1. gaseous HfCl3(OSiMe3), name: trichloro(trimethylsiloxo)hafnium: ωB97M-V//ωB97X-D3(BJ) cation relaxation energy (E_relaxed − E_neutral geometry) -1.02 eV
2. the gas-phase dissociative ionization e⁻ + SiHFI2 → SiHFI⁺ + I + 2 e⁻: PBE0-D3(BJ)//ωB97X-D3(BJ) (remark: not checked against measurements) 0 K thermochemical threshold energy 10.96 eV
3. substrate-free Hf0.5Zr0.5O2 film 5 cation layers thick, cut parallel to the (111) plane of the non-polar Pbcn crystal, indices based on a 4.9 × 5.7 × 5.2 Å unit cell, layered Hf/Zr ordering, bare surfaces: LDA on r2SCAN+rVV10 geometries (remark: not checked against measurements; it may have no barrier to the lower form; only metastable) specific surface energy (mean of both faces) 1.50 J m⁻², energy with respect to the bulk monoclinic (P21/c) phase 648.1 meV per cation, magnitude of the vacuum-level offset between the two faces 0.14 eV
4. elementary step AlH3(N(CH3)3)* → AlH2(N(CH3)3)* + H* over the Ru(0001) slab: optB88-vdW//rev-vdW-DF2 (remark: this method puts whole depositions too far uphill) ΔE of reaction with adsorbates at infinite separation 0.01 eV
5. an isolated pair of neutral F and Pb atoms, lowest electronic state found: scalar-relativistic r2SCAN HOMO eigenvalue at an interatomic distance of 0.6 Å -4.01 eV, HOMO eigenvalue at an interatomic distance of 0.7 Å -3.14 eV, HOMO eigenvalue at an interatomic distance of 0.8 Å -3.21 eV, HOMO eigenvalue at an interatomic distance of 0.9 Å -2.93 eV, HOMO eigenvalue at an interatomic distance of 1 Å -4.15 eV, HOMO eigenvalue at an interatomic distance of 1.1 Å -3.67 eV
6. gas-phase reaction Al(CH3CH(CH2)CH3)F2 → AlF2 + CH3CH(CH2)CH3: optB88-vdW//PBE0-D3(BJ) (remark: not checked against measurements) ΔH_rxn at 298 K 313.7 kJ mol⁻¹
7. AlN (aluminum nitride), cadmium on the aluminum site (CdAl), total spin moment of 2 μB in the +1 charge state and 1 μB in the 0 charge state: DFT (r2SCAN) (remark: such barriers missed their lab check, and real ones can be far lower) classical activation energy for hole capture at charge 0, from the CC diagram 0.08 eV, hole capture barrier from Marcus theory (initial charge state 0) 0.08 eV
8. clean CoSi2(111) surface with Si–Co–Si trilayer termination, surface Co atom (bonded to 7 Si, and to Si of the adsorbate; 0.4 Å below the adsorbate-free surface's top heavy atom) beside reacted SiCl4 (split into Cl2Si (on Co) and 2 × Cl (on Co and Si)), surface coverage 0.91 nm⁻²: RPBE ΔSCF on r2SCAN+rVV10 geometries (remark: its lab check passed, but had no case like this; other products may be lower) XPS chemical shift of Co 2p3/2 from the substrate component 0.38 eV
9. (110)-oriented bcc Mo/CsCl-type RuAl heterojunction, listed bottom to top, common cell with 11:6 surface unit cells, peak strain 0.6%, successive crystals' close-packed directions rotated 9°: DFT (PBEsol) (remark: the same calculation in r2SCAN missed its lab check; an idealized interface) adhesion work of RuAl atop Mo 4.78 J m⁻²
10. dissociative ionization of gaseous InCl2(NH3) into InCl(NH3) + Cl⁺ + 2 e⁻ by electron impact: CCSD(T)//ωB97X-D3(BJ) (remark: not checked against measurements) 0 K thermochemical threshold energy 15.14 eV
11. gas-phase reaction MoH6 + NH3 → MoH5(NH2) + H2: CCSD(T)//PBE0-D3(BJ) (remark: not checked against measurements) heat of reaction at 298 K (ΔH, negative if exothermic) -91.8 kJ mol⁻¹
12. Sn-substituted perovskite SrTiO3 (3 Sn on Ti sites per 8 formula units), one SQS supercell relaxed to zero stress, P1 symmetry, pseudocubic a ≤ b ≤ c: DFT (PBEsol) (remark: not checked against measurements) a-axis lattice constant 3.939 Å, b-axis lattice constant 3.940 Å, c-axis lattice constant 3.968 Å, V/Z 61.59 Å^3, mean octahedron–anion–octahedron bond angle 165.0 degrees, largest departure of a unit-cell angle from 90° 0.2 degrees
13. 4H-SiC (P63mc), Ni on C's site, on the 2a site with 4 Si neighbours at a mean 1.89 Å: r2SCAN with HSE06 band edges (remark: less sure for a partly filled d or f shell; the host's gap may be too narrow; this method missed its lab check) E(1+/2+) - E_VBM 1.52 eV, E_CBM - E(1+/2+) 1.62 eV, E(0/1+) - E_VBM 2.04 eV, E_CBM - E(0/1+) 1.10 eV, E(1-/0) - E_VBM 2.80 eV, E_CBM - E(1-/0) 0.34 eV
14. cubic CdTe (cadmium telluride) (F-43m, #216), tensile loading in the [111] direction, uniaxial stress state: RPBE (remark: the same calculation in r2SCAN missed its lab check) ideal tensile strength (first maximum of the true stress) 4.14 GPa
15. gas-phase ion-pair formation e⁻ + AlEtCl2 → AlEtCl⁺ + Cl⁻ + e⁻: CCSD(T)//ωB97X-D3(BJ) (remark: not checked against measurements) 0 K thermochemical threshold energy 8.44 eV
16. gas-phase negative ion formation via e⁻ + SBr2 → SBr⁻ + Br: B2GP-PLYP-D3(BJ)//ωB97X-D3(BJ) (remark: not checked against measurements) 0 K thermochemical threshold energy -0.46 eV
17. surface-hydroxylated m-HfO2(-111) (2.3 OH_t and 2.3 OH_br per nm²), N atom (bonded to 2 C, and to Hf of the surface) of intact adsorbed imidazole, surface coverage 0.76 nm⁻²: HSE06 ΔSCF on r2SCAN+rVV10 geometries (remark: its lab check passed, but had no case like this) N 1s XPS peak position on a binding-energy scale zeroed at the adsorbate-free surface's vacuum level and calibrated with one measured line 405.15 eV
18. restructured hexagonal La2O3(0001) surface, hydroxylated with OH groups, onto which 0.8 HCl per nm² have been adsorbed, simulation cell with a 1.20 nm² cross-section parallel to the surface: RPBE//r2SCAN+rVV10 change in the vacuum level from the unmodified surface, with potentials aligned deep in the slab 0.96 eV
19. gaseous HfF2(NMe2)2⁻, doublet, anion of: bis(dimethylamido)difluorohafnium: ωB97X-D3(BJ) (remark: the ion is at best metastable) central atom–ligand distance d(Hf–F) 1.992 Å, central atom–ligand distance d(Hf–N) 2.109 Å, angle between two Hf–F bonds 176 degrees, bond angle ∠(F–Hf–N) 91 degrees, angle between two Hf–N bonds 131 degrees
20. gas-phase electron-impact dissociative ionization MnO2Cl + e⁻ → MnOCl⁺ (rearranged) + O + 2e⁻: PBE0-D3(BJ)//ωB97X-D3(BJ) (remark: not checked against measurements; a ground state's spin is unsure) 0 K thermochemical threshold energy 13.25 eV
21. MgCl(OH) → MgCl + OH (gas phase): B2GP-PLYP-D3(BJ)//ωB97X-D3(BJ) (remark: not checked against measurements) BDE at 0 K 4.58 eV
22. Al2O3/GaN(0001) interface with a nearby nitrogen vacancy, 6.2 Å into the GaN from interface 2 (N-face (000-1) GaN against Al2O3), site bonded to 4 Ga: hybrid DFT (HSE06) (remark: one site in one model) net spin magnetic moment in charge state +1 0.00 μ_B, shortest Ga-Ga distance across the vacancy in charge state +1 3.17 Å
23. a-SiO2 with OH:Si = 1:6 (Si36O75H6 cell), reaction Si-O + H2O → Si-OH + H-O of one molecule with one Si-O bond, avg. over 3 typical bond sites: r2SCAN on r2SCAN+rVV10 geometries (remark: barely checked against measurements; the glass is a bond-switching model; probably about 0.2 eV too low, to judge by coupled cluster on molecules) energy of the activated complex relative to the free gas and the bare glass 1.35 eV, activation energy relative to the molecule's lowest-energy state next to the bond 1.66 eV
24. Al substituting for Ti in amorphous Ti38B25N37, mean across local environments, one per site: DFT (r2SCAN) (remark: a learned potential made the glass) q_Bader(Al) 2.40 e, V_Bader(Al) 4.2 Å^3, local magnetic moment of Al 0.0 μ_B, separation of the aluminum atom from its closest neighbor 1.92 Å
25. coincidence interface of Mo(110) with Si-terminated 3C-SiC(111), near-coincidence 6:5 cell, rotated through 19.5°, SiC layer under 2.3% and 0.2% in-plane strain: r2SCAN+rVV10 (remark: not checked against measurements; an idealized interface; its electronic or magnetic state is unsure) energy per unit area to cleave the Mo just behind its interfacial layer 6.52 J m⁻²
26. ZnEt2 adsorbed on GaN(0001), with NH2 on three in four of the top Ga atoms and NH3 on the rest, intact molecule, surface coverage 0.95 nm^-2: r2SCAN+rVV10 (remark: the slab has an unscreened polarization field) deformation energy of the substrate 0.02 eV, adsorbate strain energy (distortion/interaction analysis) 0.05 eV, interaction term of the adsorption energy, with adsorbate and surface in their deformed geometries -0.64 eV, nonlocal dispersion contribution to the adsorption energy -0.35 eV
27. gas-phase reaction InMe(OMe)2 → In(OMe)2 + Me: PBE0-D3(BJ) (remark: not checked against measurements) BDE at 298 K 245.1 kJ mol⁻¹, reaction entropy change at 298 K, 1 bar 138 J/(mol K)
28. an isolated pair of neutral H and C atoms, lowest electronic state found, spin-unrestricted: scalar-relativistic LDA (remark: unlike r2SCAN's) net number of unpaired spins at a separation of 0.25 Å 1, net number of unpaired spins at a separation of 0.3 Å 1, net number of unpaired spins at a separation of 0.35 Å 1, net number of unpaired spins at a separation of 0.4 Å 1, net number of unpaired spins at a separation of 0.45 Å 1, net number of unpaired spins at a separation of 0.5 Å 1
29. the reaction CHOH* → HCO* + H* on Ni/Si-terminated NiSi(010) (axes b < a < c): rev-vdW-DF2 (remark: not checked against measurements) ΔE of reaction with adsorbates at infinite separation -0.75 eV
30. F on O's site in amorphous InGaZnO4, mean over sites: DFT (r2SCAN) (remark: a learned potential made the glass; not checked against measurements) O vacancy filling energy relative to ½F2 (q = 0 empty, q = +1 filled, EF at the CBM, negative if exothermic) -4.83 eV, O vacancy filling energy relative to ½F2 (q = +2 empty, q = +1 filled, EF at the CBM, negative if exothermic) -4.50 eV
31. bare Cu(111), reaction Hf(OtBu)4 → C16H35HfO4* + H* (by C-H scission; Hf(OtBu)4 = tetrakis(tert-butoxo)hafnium) at a full inhibitor layer of pyridine (bound by pyridine → C5H4N* + ½ H2; 4.7 per nm²), less one molecule per cell,, 1.48 nm² cell, gas at 10 Pa: transition-state theory on r2SCAN+rVV10 (remark: not checked against measurements; assumes that the H is carried off; with estimated vibrations) lg(r_net / s⁻¹) per site, competing pathways excluded, T = 150 °C -13.1, lg(r_net / s⁻¹) per site, competing pathways excluded, T = 250 °C -11.6, lg(r_net / s⁻¹) per site, competing pathways excluded, T = 350 °C -10.6
32. amorphous In-Ga-Zn-O (In:Ga:Zn = 2:3:1), O atom (bonded to 1 In, 1 Ga and 1 Zn; 3.52 Å from the defect) at an O vacancy holding one H (charge +1; as H on metal; the missing O was bonded to 2 In, 1 Ga and 1 Zn; nearest metals Ga at 1.8 Å, In at 2.1 Å, Zn at 2.5 Å, In at 2.5 Å and In at 3.6 Å): LAK on r2SCAN geometries (remark: such values missed their lab check; a learned potential made the glass) ¹⁷O NMR quadrupolar coupling parameter C_Q 5.04 MHz